Calculated properties

AgInOS (No. 14) | GAM (remark: doubtful: the gap is so narrow that the bands may be inverted) | me* 0.33 m_e
ordered Cd0.25Hg0.25Zn0.5Te (No. 6), biaxial ε∥ = -1.2%, (001) plane | GGA-PBEsol | me* 0.05 m_e
Al4ZrTi2O12 (R-3), -1.5% uniaxial strain along [11-20] | r²SCAN (remark: doubtful) | me* 2.65 m_e
PbTiAs2O8 (C2/m) | GGA-PBEsol | me* 1.09 m_e
CaCd2S3 (No. 12) | WC | me* 0.42 m_e
NaNbO3 (No. 99) | r²SCAN (remark: doubtful) | me* 0.45 m_e
Ca3In3Si2TaO14 (No. 150), fixed Ca3Ga3Si2TaO14 cell | GGA-PBEsol | me* 0.51 m_e
SrNb2O6 (No. 162), biaxial ε∥ = -1.6%, (0001) plane | r²SCAN | me* 1.51 m_e
chalcopyrite AgAlTe2, biaxial ε∥ = -3%, (100) plane | GGA-PBEsol | me* 0.11 m_e
Mg3SSe2 (No. 156) | MVS | me* 0.26 m_e
ordered GaSCl0.5I0.5 (No. 25) | DFT-LDA | me* 1.03 m_e
C10H14N4NiO10 (No. 2), under 2 GPa | r²SCAN+rVV10 | me* 5.62 m_e
AlSiO3 (No. 162), biaxial ε∥ = +1.5%, (0001) plane | HSE | me* 1.02 m_e
ordered Cd0.8Zn0.2S0.2Te0.8 (No. 160) | OFR2 | me* 0.09 m_e
Cu2CdSiTe4 (No. 40), sheared by +6.75% between the [100] and [010] axes | GGA-PBEsol (remark: doubtful: the gap is so narrow that the bands may be inverted) | me* 0.07 m_e
Li2GeSe3 (No. 9) | r²SCAN (remark: doubtful) | me* 1.12 m_e